Calculated properties

r2SCAN run on Nb₆WPt (I4/mmm), (1 0 0) surface plane, film thickness 9.2 Å finished: mean nearest-neighbour (NN) spacing = 2.729 Å, slab thickness between the outermost nuclei = 6.913 Å, minimum interatomic distance = 2.643 Å
r2SCAN run on Y₃PtIn₃Sn₂ (P6̄2m), (101̄0) surface plane, film thickness 13.0 Å finished: mean nearest-neighbour (NN) spacing = 2.898 Å, slab thickness between the outermost nuclei = 11.32 Å, minimum interatomic distance = 2.763 Å
r2SCAN run on Rb2PdPtO4 (Amm2), (010) surface, 4.9 Å film finished: mean nearest-neighbour (NN) spacing = 2.141 Å, slab thickness between the outermost nuclei = 2.936 Å, minimum interatomic distance = 1.951 Å
PBEsol run on CaCo₂P₂ (P4/nmm), (1 0 0) surface plane, film thickness 15.4 Å finished: mean nearest-neighbour (NN) spacing = 2.330 Å, slab thickness between the outermost nuclei = 13.86 Å, minimum interatomic distance = 2.131 Å